clean Ge(100)-p(2×2) with buckled dimers, band of the N-C stretch of CH2 bonded to C and N (2 modes per cell) at the reacting site after the step Hf(NEtMe)4 → Hf(NEtMe)3* + NEtMe*, A_cell = 1.3 nm² by r2SCAN+rVV10 (remark: the product may have lower forms) → harmonic vibrational frequency (intensity-weighted average) 844 cm⁻¹, harmonic wavenumber after deuteration (H → D) 722 cm⁻¹
reaction Rh(EtCp)(CO)2* + O* → Rh(CO)2* + cyclo[C(CH2CH3)(O)CHCHCHCH]* on Rh(111) precovered with 7.6 O per nm², lateral cell area: 1.57 nm² by r2SCAN+rVV10//rev-vdW-DF2 (remark: the same calculation in rev-vdW-DF2 missed its lab check on clean surfaces' barriers; the layer rearranges into a higher form than its reference, and a lower one may exist; the layer has a lower arrangement that the search missed; the barrier may be too high, as the path starts above the reactants' lowest state; the search may have missed a lower arrangement of the layer; the path may rise further; the barrier may be too low, as DFT didn't follow the whole path; a lower path may have been missed; only an estimate, as no saddle converged; the slab's lower magnetic state isn't used) → transition-state energy relative to the separately adsorbed reactants 3.13 eV
MoC [P-6m2], vacancy-mediated Sn diffusion, occupying the C lattice site, associated with a missing C atom by RPBE on r2SCAN geometries (remark: not checked against measurements) → solute–vacancy binding enthalpy at 0 K (positive when the pair is bound) 0.37 eV
a shorted capacitor of polar (Pca21) HfO2 (111) between Ru(0001) electrodes, 6 cation planes thick, hcp Ru strained to fit the film, abrupt single-domain model, polarization counted from cubic fluorite, with 1 O removed for each outermost cation at its top interface, at the bottom electrode by r2SCAN+rVV10 (remark: this method missed its lab check; includes any change in the interface's bonding) → change in electron barrier height on polarisation reversal (pointing away from the electrode minus towards it) -0.33 eV, effective screening length λ -0.046 Å
gaseous SeH(OSiMe3), name: hydrido(trimethylsiloxo)selenium by binary-encounter-Bethe (BEB) theory on Hartree-Fock orbitals with an ωB97M-V threshold (remark: not checked against measurements) → electron-impact total ionization cross section (TICS) at 10 eV 0.259 Å², electron-impact total ionization cross section (TICS) at 12 eV 0.781 Å², electron-impact total ionization cross section (TICS) at 15 eV 2.21 Å², electron-impact total ionization cross section (TICS) at 20 eV 6.15 Å², electron-impact total ionization cross section (TICS) at 30 eV 11.7 Å², electron-impact total ionization cross section (TICS) at 50 eV 16.3 Å²
an O vacancy near the interface of GeO2 on Ge(001), 2.1 Å into the amorphous GeO2 from interface 1, total charge 0, reaction: Ge-Ge + H2O → Ge-OH + H-Ge by HISS (remark: one path at one site in one model; not checked against measurements) → forward reaction barrier 1.89 eV, reverse energy barrier 1.03 eV, energy difference between final and initial states, E_f − Ei 0.86 eV
second intermediate in the aqueous cleavage of the Si-O bond of SiF3-OAl(OH)3⁻ (a cluster model of a silicate of Al) by OH⁻, 3 further explicit waters, etchant at 1 mol/L, associative path; at this point: adduct by ωB97M-V/SMD//B3LYP-D4 (remark: continuum solvation is poor at so high a charge) → Wiberg bond index of the Si–O bond to the leaving group 0.77, IAO charge on the central Si atom 1.97 e, IAO charge q(O) of the leaving atom -1.08 e
monolayer Ga2Te3 in the α-In2Se3 structure, in a form with both metals fourfold, on its own relaxed lattice by DFT (LDA) (remark: not checked against measurements; rough, as the gap is nearly or fully closed; the gap closes away from the polar form, so it's sensitive to the k-mesh; the polar form is unstable) → ΔE relative to the polar phase -46.44 meV per 5-atom cell
a free-standing (100) film of 8 cation layers cut from rock salt (Fm-3m) AlN, 2×2 cell, with 3 H2O taken up on each face per 32 Å² cell by r2SCAN+rVV10 (remark: not checked against measurements; it may have no barrier to the lower form; only metastable) → interlayer relaxation between cation layers 1 and 2 relative to the bulk (numbered from the surface, averaged over both faces) 4.0 %, interlayer relaxation between cation layers 2 and 3 relative to the bulk (numbered from the surface, averaged over both faces) -0.3 %, interlayer relaxation between cation layers 3 and 4 relative to the bulk (numbered from the surface, averaged over both faces) 0.1 %, interlayer relaxation between cation layers 4 and 5 relative to the bulk (numbered from the surface, averaged over both faces) 0.0 %
ZnO, Cu–Ga complex (Cu_Zn–Ga_Zn), lowest-energy configuration for each charge state by HSEsol (remark: not checked against measurements) → minimum principal component of the elastic dipole tensor for q = 0 (positive = expansive) 0.0 eV, intermediate eigenvalue of the elastic dipole tensor in charge state 0 (positive for lattice expansion) 0.6 eV, highest principal component of the elastic dipole tensor, P_max (charge state 0, positive for expansion of the host) 1.7 eV
amorphous mixed oxide of indium, gallium and zinc in the atomic proportions 2:1:1, Ga atom (bonded to 4 O; 3.85 Å from the defect) at an O vacancy with one H 3.7 Å away (charge -1; as H on metal; the missing O was bonded to 1 In, 1 Ga and 1 Zn; the metals nearest to the vacant site are In at 2.2 Å, In at 2.6 Å, Ga at 3.3 Å, Zn at 3.6 Å and Ga at 3.8 Å) by DFT-r2SCAN (remark: such values missed their lab check; a learned potential made the glass; it may ionize in a larger cell; metals trap two of the electrons, and in HSE06 such forms are almost never as stable as charge +1; includes a lasting rearrangement of the glass) → gallium-71 quadrupolar coupling C_Q 10.1 MHz, quadrupolar asymmetry parameter ηQ 0.52
the reaction SiCl2I* → SiCl2* + I* on Si-terminated Mo5Si3(110) by RPBE//rev-vdW-DF2 (remark: the saddle is mainly another motion than the bond's breaking; the top lies below the separated reactants or products) → transition-state energy relative to the adsorbed reactant -0.37 eV
low-cristobalite SiO2(101) carrying 4.9 single (Q³) SiOH groups per 100 Å², reaction O-Si(NMe2)3* + NH3 → O-Si(NH2)(NMe2)2* + HNMe2 (co-reactant's ligand exchange; following O-H* + Si(NMe2)4 → O-Si(NMe2)3* + HNMe2; the grafted Si is bonded to one O of the surface), lateral cell size 1.63 nm² by r2SCAN+rVV10 (remark: charges from the smooth valence density) → Bader charge on the reacting O atom in the transition state -1.55 e, Bader charge on the reacting Si atom in the transition state 3.09 e
Ru [P63/mmc], Mo-N pair (Mo on Ru's site and interstitial N), 96-site supercell, 2.02 Å apart, sharing 4 host neighbours, N beside 5 Ru by DFT-r2SCAN → minimum N-Ru distance 1.99 Å
first intermediate in the aqueous cleavage of the Si-Si bond of SiF2-Si on an edge of a ten-atom cage cut from silicon and capped with H, as on a (100) face (a cluster model of silicon) by OH⁻ with N(CH3)4⁺, 3 further explicit waters, etchant at 1 mol/L, its parts already together, associative path; at this point: adduct by B3LYP-D4/C-PCM → interatomic distance r(Si-Si) for the bond to the departing group 2.362 Å, Si–O bond distance (new bond) 1.697 Å, angle between the newly formed bond and the leaving-group bond 124 degrees
wurtzite AlN with Ca on 25% of the cation sites and Sn on 25% of the cation sites, stress-free, one quasi-random Al24Ca12Sn12N48 cell, single domain by DFT (LDA) (remark: not checked against measurements; the gap is narrow, which makes responses unsure) → C11 232 GPa, C12 113 GPa, C13 104 GPa, C33 213 GPa, C44 65 GPa